Computed values

InSb3Se4Te2, ultrathin sheet / GGA-PBEsol / mean distance to the nearest neighbour: 2.819 Å / height between the outermost atoms: 7.058 Å / lattice constant a: 4.078 Å / lattice constant b: 7.029 Å / mean distance from the In site to its 6 nearest neighbours: 2.901 Å
AgBiO2 in R-3m, at the lattice parameters of NaBiO2 / r²SCAN / mean distance to the nearest neighbour: 2.432 Å / mean distance from the Ag site to its 6 nearest neighbours: 2.548 Å